tetragonal tantalum phosphide TaP (I4_1md, No. 109), freestanding 0.57-nm-thick (001)-oriented thin film, non-symmetric slab, 4 layers of atoms, tantalum-terminated upper face decorated with ordered oxygen adatoms at an areal density of 9 nm⁻² by DFT (r2SCAN) => optimized spacing between layers 1 and 2, counted from the top surface 1.176 Å, optimized spacing between layers 2 and 3, counted from the top surface 1.838 Å, optimized spacing between layers 3 and 4, counted from the top surface 0.997 Å
hexagonal Co (P6_3/mmc, No. 194), freestanding 1.19-nm-thick (0001)-oriented thin film, slab of 6 atomic layers, ordered F adlayer (9.6 atoms/nm²) on the top surface by DFT (PBEsol) => optimized spacing between layers 1 and 2, counted from the top surface 1.949 Å, optimized spacing between layers 2 and 3, counted from the top surface 2.008 Å, optimized spacing between layers 3 and 4, counted from the top surface 1.957 Å
cubic Al2Sc intermetallic (Fd-3m, No. 227), freestanding 1.53-nm-thick (111)-oriented thin film, 13 atomic planes, both surfaces ending in Al 1.64 Å above the adjacent Sc plane as cut by DFT (r2SCAN) => optimized spacing between layers 1 and 2, counted from the top surface 1.452 Å, optimized spacing between layers 2 and 3, counted from the top surface 0.691 Å, optimized spacing between layers 3 and 4, counted from the top surface 0.612 Å
cubic Mo (Im-3m, No. 229), freestanding 1.18-nm-thick (111)-oriented thin film, slab of 13 atomic layers, ordered H adlayer (5.8 atoms/nm²) on the top surface by DFT (r2SCAN) => optimized spacing between layers 1 and 2, counted from the top surface 0.740 Å, optimized spacing between layers 2 and 3, counted from the top surface 0.856 Å, optimized spacing between layers 3 and 4, counted from the top surface 0.887 Å
trigonal Pt2Al3 intermetallic (P-3m1, No. 164), freestanding 0.85-nm-thick (01-12)-oriented thin film, thickness of 12 atomic planes by DFT (r2SCAN) => relaxed d_1,2 (top layer = 1, negative for inverted layer order) -0.005 Å, optimized spacing between layers 2 and 3, counted from the top surface 0.270 Å, optimized spacing between layers 3 and 4, counted from the top surface 1.773 Å